Within isotropic Eliashberg theory in r2SCAN, TiV2C3 (P-3m1) (spin-orbit: if heavy) is found to have a r2SCAN-based isotropic Migdal–Eliashberg critical temperature corrected for spin-orbit interaction where applicable of 13.6 K.
NiPtPb2 (P-3m1) (spin-orbit: if heavy) was studied in Eliashberg theory (on r2SCAN's linear response, with PBEsol's spin-orbit correction), where its r2SCAN-based isotropic Migdal–Eliashberg critical temperature corrected for spin-orbit interaction where applicable equals 0.0 K, its anisotropic Eliashberg T_c (r2SCAN, with any spin-orbit correction) equals 0.0 K, its EPC constant λ (r2SCAN, SOC-corrected where applicable) equals 0.37, its α²F-weighted log-average phonon energy from r2SCAN, including any correction for SOC equals 9.7 meV, its linear specific heat coefficient γ_el (r2SCAN, incl. any SOC correction) equals 5.86 mJ/(mol K²) and its twice the first moment of the Eliashberg function α²F(ω) equals 52 meV².
Within isotropic Eliashberg theory in r2SCAN, AlB2 (I4_1/amd) is found to have a r2SCAN-based isotropic Migdal–Eliashberg critical temperature corrected for spin-orbit interaction where applicable of 0.8 K.
Within isotropic Eliashberg theory in r2SCAN, Nb2MoSe (P4/nmm) (spin-orbit: if heavy) is found to have a r2SCAN-based isotropic Migdal–Eliashberg critical temperature corrected for spin-orbit interaction where applicable of 9.6 K.